Calculated properties

With a mean-field microkinetic model on optB88-vdW//rev-vdW-DF2 (worse than guessing on published processes), we obtain for CpNiNO/AlH(CH3)2 thermal ALD of NiAl on Al-terminated NiAl(100) (doses: 10 Pa for 2 s then 100 Pa for 10 s, with 5 s purges) (remark: this model missed its lab check; growth from the precursor alone may be false; the precursor already loosens a ligand as it lands; the model has no sink for the precursor's carbon, so any that stays limits growth; saturation is unsure, as dense layers rebuild the surface; no growth of NiAl, with solid AlN favoured; that may be false, as this functional puts deposition too far uphill; the co-reactant alone keeps depositing its own metal) a net Al deposition per ALD cycle at 100 °C of 0.00 atoms/nm², a net Ni deposition per ALD cycle at 100 °C of 0.00 atoms/nm², a net Al deposition per ALD cycle at 200 °C of 0.027 atoms/nm² and a net Ni deposition per ALD cycle at 200 °C of 0.00 atoms/nm².
With a mean-field microkinetic model on RPBE//rev-vdW-DF2 (worse than guessing on published processes), we obtain for Ni2Al3 deposition on aluminum-terminated Ni2Al3(10-11) by thermal ALD with alternating exposures to Ni(C5H7O2)2 (first) and Al(C2H5)3 (doses: 10 Pa for 2 s then 100 Pa for 10 s, with 5 s purges, acac: acetylacetonate) (remark: this model missed its lab check; the precursor already loosens a ligand as it lands; the model has no sink for the precursor's carbon, so any that stays limits growth; no growth of Ni2Al3, with solid C favoured; that may be false, as this functional puts deposition too far uphill; the co-reactant alone keeps depositing its own metal) a net Al deposition per ALD cycle at 200 °C of 0.00 atoms/nm², a net Ni deposition per ALD cycle at 200 °C of 0.00 atoms/nm², a net Al deposition per ALD cycle at 300 °C of 0.00 atoms/nm² and a net Ni deposition per ALD cycle at 300 °C of 0.00 atoms/nm².